| crystal | system | functional | remark | ΔrH(298 K) [kJ mol⁻¹] |
|---|---|---|---|---|
| the gas-phase reaction AlCpI2 → AlI2 + Cp | - | optB88-vdW//PBE0-D3(BJ) | not checked against measurements | 282.6 |
| gas-phase reaction Zr(CH3O)(MeCp)2(CH3) → Zr(CH3O)(MeCp)2 + CH3 | - | RPBE//PBE0-D3(BJ) | not checked against measurements | 200.8 |
| gas-phase reaction Al(CH3CH(CH2)CH3)2I → Al(CH3CH(CH2)CH3)I + CH3CH(CH2)CH3 | - | CCSD(T)//PBE0-D3(BJ) | not checked against measurements | 325.9 |
| gas-phase reaction Al(N(CH3)2)2(iPr-amd) → AlH(N(CH3)2)(iPr-amd) + CH3NCH2 | iPr-amd: N,N'-diisopropylacetamidinate | CCSD(T)//PBE0-D3(BJ) | not checked against measurements | 163.4 |